Simulation summary

With r²SCAN, we obtain for an O atom (bonded to 3 Ga and 1 Zn; to 2 Ga and 1 Zn without the defect; 3.73 Å from the defect) at interstitial H (charge -1; as a hydroxyl; nearest metals Ga at 2.4 Å, Zn at 2.5 Å, Zn at 2.6 Å, Zn at 2.6 Å and Ga at 2.7 Å) in non-crystalline Ga-Zn oxide of metal composition Ga:Zn = 2:1 (remark: not checked against measurements; a learned potential made the glass; metals trap two of the electrons; includes a lasting rearrangement of the glass; without the cell's charged background, about 0.2 eV higher per unit of positive charge; with the core hole its sign may differ) an initial-state ΔBE(O 1s) vs. the O mean in the defect-free film of 0.63 eV and an initial-state chemical shift of the O 1s XPS binding energy from the same atom's defect-free value of 0.75 eV.
Calculations on an O atom (bonded to 3 Ga; 3.66 Å from the defect) at an O vacancy (charge 0; the missing O was bonded to 2 Ga and 1 Zn; nearest metals Ga at 1.5 Å, Ga at 1.6 Å, Zn at 2.7 Å, Ga at 3.0 Å and Ga at 3.5 Å) in a-InGaZnO (In:Ga:Zn = 1:4:1) with r²SCAN (remark: not checked against measurements; a learned potential made the glass; with the core hole its sign may differ) yield an initial-state ΔBE(O 1s) vs. the O mean in the defect-free film of -0.12 eV and an initial-state chemical shift of the O 1s XPS binding energy from the same atom's defect-free value of 0.15 eV.
With r²SCAN, we obtain for an O atom (bonded to 3 Ga and 1 Zn; 2.43 Å from the defect) at an O vacancy (charge +2; the missing O was bonded to 3 Ga; nearest metals Ga at 2.6 Å, Ga at 2.7 Å, Ga at 2.8 Å, Ga at 3.0 Å and Ga at 3.4 Å) in non-crystalline Ga-Zn oxide of metal composition Ga:Zn = 5:1 (remark: not checked against measurements; a learned potential made the glass; without the cell's charged background, about 0.2 eV higher per unit of positive charge; with the core hole its sign may differ) an initial-state ΔBE(O 1s) vs. the O mean in the defect-free film of 0.17 eV and an initial-state chemical shift of the O 1s XPS binding energy from the same atom's defect-free value of 0.23 eV.
With r²SCAN, we obtain for an O atom (bonded to 3 Ga; 2.98 Å from the defect) at an O vacancy (charge 0; the missing O was bonded to 3 Ga; nearest metals Ga at 1.5 Å, Ga at 1.6 Å, Ga at 2.3 Å, In at 3.5 Å and Ga at 3.7 Å) in non-crystalline In-Ga oxide of metal composition In:Ga = 1:5 (remark: not checked against measurements; a learned potential made the glass; with the core hole its sign may differ) an initial-state ΔBE(O 1s) vs. the O mean in the defect-free film of 0.72 eV and an initial-state chemical shift of the O 1s XPS binding energy from the same atom's defect-free value of -0.09 eV.
With r²SCAN, we obtain for an O atom (bonded to 2 In and 2 Zn; 3.79 Å from the defect) at an O vacancy holding one H (charge +1; as H on metal; the missing O was bonded to 3 In and 1 Zn; nearest metals In at 2.0 Å, Zn at 2.3 Å, In at 2.4 Å, In at 2.5 Å and Zn at 2.8 Å) in amorphous In-Ga-Zn oxide (In:Ga:Zn = 2:1:3) (remark: not checked against measurements; a learned potential made the glass; without the cell's charged background, about 0.2 eV higher per unit of positive charge; with the core hole its sign may differ) an initial-state ΔBE(O 1s) vs. the O mean in the defect-free film of -0.25 eV and an initial-state chemical shift of the O 1s XPS binding energy from the same atom's defect-free value of 0.07 eV.
Calculations on an O atom (bonded to 4 Zn; 3.93 Å from the defect) at an O vacancy (charge +2; the missing O was bonded to 1 Ga and 3 Zn; nearest metals Zn at 2.3 Å, Zn at 2.8 Å, Zn at 3.3 Å, Zn at 3.3 Å and Zn at 3.6 Å) in amorphous Ga-Zn oxide (Ga:Zn = 1:2) with r²SCAN (remark: not checked against measurements; a learned potential made the glass; includes a lasting rearrangement of the glass; without the cell's charged background, about 0.2 eV higher per unit of positive charge; with the core hole its sign may differ) yield an initial-state ΔBE(O 1s) vs. the O mean in the defect-free film of -0.48 eV and an initial-state chemical shift of the O 1s XPS binding energy from the same atom's defect-free value of -0.01 eV.
Calculations on an O atom (bonded to 2 Ga and 2 Zn; 2.71 Å from the defect) at interstitial H (charge +1; as a hydroxyl; nearest metals Ga at 2.2 Å, Ga at 2.4 Å, Zn at 2.5 Å, In at 3.0 Å and In at 3.0 Å) in a-InGaZnO (In:Ga:Zn = 3:2:1) with r²SCAN (remark: not checked against measurements; a learned potential made the glass; without the cell's charged background, about 0.2 eV higher per unit of positive charge; with the core hole its sign may differ) yield an initial-state ΔBE(O 1s) vs. the O mean in the defect-free film of 0.07 eV and an initial-state chemical shift of the O 1s XPS binding energy from the same atom's defect-free value of -0.04 eV.
With r²SCAN, we obtain for an O atom (bonded to 1 In and 3 Zn; 3.13 Å from the defect) at an O vacancy (charge 0; the missing O was bonded to 1 In and 3 Zn; nearest metals Zn at 1.5 Å, Zn at 1.5 Å, In at 2.1 Å, Zn at 2.5 Å and Zn at 3.0 Å) in non-crystalline In-Zn oxide of metal composition In:Zn = 1:3 (remark: not checked against measurements; a learned potential made the glass; it may ionize in a larger cell; with the core hole its sign may differ) an initial-state ΔBE(O 1s) vs. the O mean in the defect-free film of 0.52 eV and an initial-state chemical shift of the O 1s XPS binding energy from the same atom's defect-free value of 0.06 eV.
Calculations on an O atom (bonded to 2 In, 1 Ga and 1 Zn; 3.79 Å from the defect) at interstitial H (charge +1; as a hydroxyl; nearest metals In at 2.5 Å, In at 2.6 Å, Ga at 2.9 Å, In at 3.2 Å and In at 3.5 Å) in amorphous InGaZnO4 of low density (5.53 g/cm³) with r²SCAN (remark: not checked against measurements; a learned potential made the glass; without the cell's charged background, about 0.2 eV higher per unit of positive charge; with the core hole its sign may differ) yield an initial-state ΔBE(O 1s) vs. the O mean in the defect-free film of 0.54 eV and an initial-state chemical shift of the O 1s XPS binding energy from the same atom's defect-free value of 0.24 eV.
With r²SCAN, we obtain for an O atom (bonded to 1 In and 3 Zn; 3.59 Å from the defect) at an O vacancy holding one H (charge -1; as H on metal; the missing O was bonded to 4 Zn; nearest metals Zn at 1.7 Å, Zn at 1.7 Å, Zn at 1.9 Å, Zn at 2.3 Å and Zn at 3.2 Å) in non-crystalline In-Zn oxide of metal composition In:Zn = 1:2 (remark: not checked against measurements; a learned potential made the glass; it may ionize in a larger cell; metals trap two of the electrons, and in HSE06 such forms are almost never as stable as charge +1; without the cell's charged background, about 0.2 eV higher per unit of positive charge; with the core hole its sign may differ) an initial-state ΔBE(O 1s) vs. the O mean in the defect-free film of 0.17 eV and an initial-state chemical shift of the O 1s XPS binding energy from the same atom's defect-free value of -0.10 eV.
With r²SCAN, we obtain for an O atom (bonded to 1 In and 4 Zn; to 1 In and 3 Zn without the defect; 2.82 Å from the defect) at an O vacancy (charge 0; the missing O was bonded to 1 Ga and 3 Zn; nearest metals Zn at 1.2 Å, Ga at 1.4 Å, Zn at 3.0 Å, Zn at 3.2 Å and Ga at 3.2 Å) in amorphous In-Ga-Zn oxide (In:Ga:Zn = 1:3:2) (remark: not checked against measurements; a learned potential made the glass; includes a lasting rearrangement of the glass; with the core hole its sign may differ) an initial-state ΔBE(O 1s) vs. the O mean in the defect-free film of 0.08 eV and an initial-state chemical shift of the O 1s XPS binding energy from the same atom's defect-free value of 0.21 eV.
With r²SCAN, we obtain for an O atom (bonded to 4 Zn; 2.50 Å from the defect) at interstitial H (charge -1; as H on metal; nearest metals Zn at 1.6 Å, Zn at 1.7 Å, Zn at 2.8 Å, Zn at 2.8 Å and Ga at 2.9 Å) in a-InGaZnO (In:Ga:Zn = 1:3:6) (remark: not checked against measurements; a learned potential made the glass; usually not the lowest form at this charge; includes a lasting rearrangement of the glass; without the cell's charged background, about 0.2 eV higher per unit of positive charge; with the core hole its sign may differ) an initial-state ΔBE(O 1s) vs. the O mean in the defect-free film of 0.14 eV and an initial-state chemical shift of the O 1s XPS binding energy from the same atom's defect-free value of -0.32 eV.
With r²SCAN, we obtain for an O atom (bonded to 4 In; 2.61 Å from the defect) at interstitial H (charge +1; as a hydroxyl; nearest metals In at 2.5 Å, In at 2.6 Å, In at 2.7 Å, In at 2.8 Å and In at 3.0 Å) in amorphous In<sub>2</sub>O<sub>3</sub> (a-In<sub>2</sub>O<sub>3</sub>) (remark: not checked against measurements; a learned potential made the glass; without the cell's charged background, about 0.2 eV higher per unit of positive charge; with the core hole its sign may differ) an initial-state ΔBE(O 1s) vs. the O mean in the defect-free film of 0.06 eV and an initial-state chemical shift of the O 1s XPS binding energy from the same atom's defect-free value of 0.11 eV.
Calculations on an O atom (bonded to 2 In and 1 Ga; 1.99 Å from the defect) at interstitial H (charge -1; as a hydroxyl; nearest metals Ga at 2.6 Å, In at 2.7 Å, In at 2.7 Å, In at 2.8 Å and Ga at 3.0 Å) in non-crystalline In-Ga oxide of metal composition In:Ga = 2:1 with r²SCAN (remark: not checked against measurements; a learned potential made the glass; it may ionize in a larger cell; metals trap two of the electrons, and in HSE06 such forms are almost never as stable as charge +1; without the cell's charged background, about 0.2 eV higher per unit of positive charge; with the core hole its sign may differ) yield an initial-state ΔBE(O 1s) vs. the O mean in the defect-free film of -0.09 eV and an initial-state chemical shift of the O 1s XPS binding energy from the same atom's defect-free value of 0.19 eV.
With r²SCAN, we obtain for an O atom (bonded to 2 In and 2 Zn; 3.14 Å from the defect) at an O vacancy holding one H (charge -1; as H on metal; the missing O was bonded to 3 In and 1 Ga; nearest metals Ga at 1.8 Å, In at 2.2 Å, In at 2.4 Å, In at 2.5 Å and Ga at 3.4 Å) in a-InGaZnO (In:Ga:Zn = 2:1:2) (remark: not checked against measurements; a learned potential made the glass; it may ionize in a larger cell; metals trap two of the electrons, and in HSE06 such forms are almost never as stable as charge +1; without the cell's charged background, about 0.2 eV higher per unit of positive charge; with the core hole its sign may differ) an initial-state ΔBE(O 1s) vs. the O mean in the defect-free film of -0.12 eV and an initial-state chemical shift of the O 1s XPS binding energy from the same atom's defect-free value of -0.40 eV.
With r²SCAN, we obtain for an O atom (neighbours Ga at 1.81 Å (which has 4 O), Zn at 1.90 Å (4 O), Zn at 1.99 Å (4 O)) in non-crystalline Ga-Zn oxide of metal composition Ga:Zn = 1:1 (defect-free, quenched sample 6) (remark: not checked against measurements; a learned potential made the glass) an initial-state ΔBE(O 1s) vs. the O mean in the defect-free film of -0.07 eV.
With r²SCAN, we obtain for an O atom (bonded to 1 In and 2 Ga; 1.81 Å from the defect) at an O vacancy (charge 0; the missing O was bonded to 1 In and 2 Ga; nearest metals Ga at 1.4 Å, In at 1.9 Å, Ga at 2.2 Å, In at 3.6 Å and Ga at 3.7 Å) in non-crystalline In-Ga oxide of metal composition In:Ga = 1:1 (remark: not checked against measurements; a learned potential made the glass; with the core hole its sign may differ) an initial-state ΔBE(O 1s) vs. the O mean in the defect-free film of 0.08 eV and an initial-state chemical shift of the O 1s XPS binding energy from the same atom's defect-free value of 0.49 eV.
Calculations on an O atom (bonded to 3 In and 1 Ga; 2.38 Å from the defect) at an O vacancy holding two H (charge +2; as one H on metal and a hydroxyl; the missing O was bonded to 2 In and 1 Ga; nearest metals Ga at 1.8 Å, In at 2.0 Å, In at 2.3 Å, In at 3.2 Å and In at 3.5 Å) in a-InGaZnO (In:Ga:Zn = 10:1:1) with r²SCAN (remark: not checked against measurements; a learned potential made the glass; without the cell's charged background, about 0.2 eV higher per unit of positive charge; with the core hole its sign may differ) yield an initial-state ΔBE(O 1s) vs. the O mean in the defect-free film of 0.93 eV and an initial-state chemical shift of the O 1s XPS binding energy from the same atom's defect-free value of 0.65 eV.
Calculations on an O atom (bonded to 2 In and 1 Ga; 2.96 Å from the defect) at an O vacancy with one H 2.5 Å away (charge -1; as H on metal; the missing O was bonded to 2 In, 1 Ga and 1 Zn; the metals nearest to the vacant site are In at 1.6 Å, Ga at 1.7 Å, Zn at 2.3 Å, In at 2.6 Å and In at 3.5 Å) in amorphous In-Ga-Zn oxide (In:Ga:Zn = 2:3:1) with r²SCAN (remark: not checked against measurements; a learned potential made the glass; metals trap two of the electrons, and in HSE06 such forms are almost never as stable as charge +1; without the cell's charged background, about 0.2 eV higher per unit of positive charge; with the core hole its sign may differ) yield an initial-state ΔBE(O 1s) vs. the O mean in the defect-free film of -0.16 eV and an initial-state chemical shift of the O 1s XPS binding energy from the same atom's defect-free value of -0.10 eV.
With r²SCAN, we obtain for an O atom (bonded to 3 In and 1 Zn; 3.50 Å from the defect) at interstitial H (charge +1; as a hydroxyl; nearest metals In at 2.6 Å, In at 2.6 Å, In at 2.6 Å, Ga at 2.7 Å and In at 2.8 Å) in a-InGaZnO (In:Ga:Zn = 3:1:1) (remark: not checked against measurements; a learned potential made the glass; includes a lasting rearrangement of the glass; without the cell's charged background, about 0.2 eV higher per unit of positive charge; with the core hole its sign may differ) an initial-state ΔBE(O 1s) vs. the O mean in the defect-free film of -0.05 eV and an initial-state chemical shift of the O 1s XPS binding energy from the same atom's defect-free value of 0.05 eV.
Calculations on an O atom (bonded to 3 Ga; 1.91 Å from the defect) at an O vacancy (charge +2; the missing O was bonded to 1 In and 2 Ga; nearest metals Ga at 2.1 Å, Ga at 2.2 Å, In at 2.9 Å, In at 3.3 Å and Ga at 3.4 Å) in non-crystalline In-Ga oxide of metal composition In:Ga = 1:2 with r²SCAN (remark: not checked against measurements; a learned potential made the glass; without the cell's charged background, about 0.2 eV higher per unit of positive charge; with the core hole its sign may differ) yield an initial-state ΔBE(O 1s) vs. the O mean in the defect-free film of -0.01 eV and an initial-state chemical shift of the O 1s XPS binding energy from the same atom's defect-free value of 0.77 eV.
With r²SCAN, we obtain for an O atom (bonded to 1 In, 1 Ga and 1 Zn; 2.89 Å from the defect) at an O vacancy holding two H (charge +2; as one H on metal and a hydroxyl; the missing O was bonded to 1 In and 2 Zn; nearest metals Zn at 1.9 Å, Zn at 2.0 Å, In at 2.1 Å, In at 3.3 Å and Ga at 3.4 Å) in amorphous In-Ga-Zn oxide (In:Ga:Zn = 3:1:2) (remark: not checked against measurements; a learned potential made the glass; without the cell's charged background, about 0.2 eV higher per unit of positive charge; with the core hole its sign may differ) an initial-state ΔBE(O 1s) vs. the O mean in the defect-free film of 0.14 eV and an initial-state chemical shift of the O 1s XPS binding energy from the same atom's defect-free value of 0.20 eV.